First-principles data

At the rev-vdW-DF2 level, Sn_Hf in free-standing monolayer 1T-HfS2 (remark: such values missed their lab check) shows a transition level above valence band (-1/-2) of 1.45 eV, a transition level below conduction band (-1/-2) of -0.23 eV and a transition level relative to the vacuum level (-1/-2) of -5.07 eV.
According to r²SCAN, interstitial O in amorphous In-Ga-Zn oxide (In:Ga:Zn = 2:1:3) (at a site where it rests at charge 0 as a peroxide ion, with O bonded to In at 2.15 Å, In at 2.27 Å, and O bonded to Zn at 1.93 Å, Zn at 2.07 Å) (remark: a learned potential made the glass; not checked against measurements, and a related check on crystals missed; one site in one model) has a transition level above valence band (0/-2) of 0.45 eV.
According to r2SCAN+rVV10 + spin-orbit coupling, Ni on Se's site in free-standing monolayer 2H-MoSe2 (remark: such values missed their lab check) has a transition level above valence band (+1/0) of -0.29 eV, a transition level below conduction band (+1/0) of 1.76 eV, a transition level relative to the vacuum level (+1/0) of -5.77 eV, a transition level above valence band (0/-1) of 1.36 eV, a transition level below conduction band (0/-1) of 0.10 eV and a transition level relative to the vacuum level (0/-1) of -4.12 eV.
According to DD-RSH-CAM, O at an interstitial site in 4H-SiC (remark: a lower state may be missing; this method missed its lab check) has a transition level above valence band (0/-2) of 2.58 eV and a transition level below conduction band (0/-2) of 0.76 eV.
According to DD-r2SCAN, Pd on Si's site in zinc-blende SiGe (F-43m) (an ordered alloy, in its lowest form at each charge) (remark: the same atoms are lower as another defect; the spin is unsure; not checked against measurements) has a transition level above valence band (+1/0) of 0.26 eV, a pressure coefficient of the transition level's height above the valence band (+1/0) of -5 meV/GPa and a pressure coefficient of the transition level's depth below the conduction band (+1/0) of -11 meV/GPa.
According to HSE, two adjacent S vacancies across the layer in suspended single-layer 1T-ZrS2 (remark: a shallow level, mostly set by the cell's size; depends on the cell's size; such values missed their lab check) has a transition level above valence band (+2/+1) of 1.47 eV, a transition level below conduction band (+2/+1) of 0.59 eV and a transition level relative to the vacuum level (+2/+1) of -5.64 eV.
At the DD-RSH-CAM level, a Be dopant on a Ge site in ordered Ge0.25Si0.75 (#115) (alloy with ordered site occupancies) (remark: may be too deep; this method missed its lab check) shows a transition level above valence band (-1/-2) of 0.58 eV and a transition level below conduction band (-1/-2) of 0.32 eV.
At the HSE level, Re on Zr's site in monoclinic ZrO2 (P21/c) (net spin 2 μB at charge -1 and 1 μB at charge -2, in a metastable form at charge -1) (remark: one charge is never the lowest (negative U); the spin is unsure) shows a transition level above valence band (-1/-2) of 4.79 eV and a transition level below conduction band (-1/-2) of 0.50 eV.
According to G0W0@r2SCAN + r2SCAN relaxation energies, Fe at an interstitial site in c-BN (remark: a lower state may be missing; less sure for a partly filled d or f shell; the host's gap may be too narrow; not converged with the cell's size; not checked against measurements) has a transition level above valence band (+2/+1) of 2.81 eV.
According to HSE, a Mo dopant on an In site in ordered In0.125Al0.875N (#8) (alloy with ordered site occupancies) (remark: less sure for a partly filled d or f shell; the host's gap may be too narrow) has a transition level above valence band (+3/+2) of 1.02 eV, a transition level below conduction band (+3/+2) of 3.53 eV, a transition level above valence band (+2/+1) of 1.66 eV, a transition level below conduction band (+2/+1) of 2.89 eV, a transition level above valence band (+1/0) of 3.65 eV and a transition level below conduction band (+1/0) of 0.90 eV.
At the r²SCAN level, C at an interstitial site in monoclinic HfO2 (#14) (total magnetization (μB): 0 for q = +4, 1 for q = +3, metastable minimum for q = +4) (remark: one charge is never the lowest (negative U); this method missed its lab check) shows a transition level above valence band (+4/+3) of 1.70 eV and a transition level below conduction band (+4/+3) of 2.89 eV.
According to DD-r2SCAN, C at an interstitial site in beta-Si3N4 (#176) (total magnetization (μB): 1 for q = -1, 0 for q = -2, metastable minimum for q = -1) has a transition level above valence band (-1/-2) of 3.67 eV and a transition level below conduction band (-1/-2) of 3.28 eV.